Computed values

| compound | space group | functional | mean atomic volume [Å³ per atom] |
|---|---|---|---|
| MoSTe | F-43m | PET-OMAD-S (machine-learned potential) | 22 |